DFT results

Within PBEsol, HfZrC2 (R-3m) is found to have a ⟨dNN⟩ of 2.317 Å, an a-axis length of 3.282 Å, a unit-cell edge length c of 16.07 Å and an average distance from the Zr site to its 6 nearest neighbors of 2.328 Å.

Within PBEsol, VPd3Ni2SiGe2 (Pm) (-2.4% biaxial strain parallel to (001)) is found to have an a-axis length of 5.997 Å, a lattice parameter b of 3.485 Å, a unit-cell edge length c of 6.430 Å, a volumetric mass density of 9.142 g/cc, a ⟨dNN⟩ of 2.371 Å and a shortest center-to-vertex distance in the Pd coordination polyhedron of 2.447 Å.

Ru6AgNi (P-6m2) was studied in PBEsol, where its heat of formation equals 0.37 eV per atom.

ScInSiGeO7 (P1) (+1.2% biaxial strain parallel to (001)) was studied in PBEsol, where its electron effective mass m* equals 0.43 m_0.

Cs3RbCl4 (Cmmm) (+2% uniaxial strain along [010]) was studied in PET-OMat-S (machine-learned potential), where its V/N equals 36.5 Å3/atom.

Within r2SCAN+D3(BJ), Ga2PAs (Pmm2) (remark: doubtful: it includes the strain energy of another functional's geometry) is found to have an E_rel (reference: Pm ordering, 56% unlike pairs) of 2.297 meV per atom.

Within TASK, In2AlAs3 (Cc) (under biaxial strain of +2% in the (010) plane, other dimensions fixed) is found to have a calculated band gap Eg of 1.26 eV.

HfZrTi2Se8 (Pmm2) (+2% biaxial strain in the (001) plane) was studied in r2SCAN (remark: doubtful: the average over energy may be far from the value at the Fermi level itself, and can even change the other way), where its DOS within ~0.4 eV of EF equals 0.226 states/eV per atom.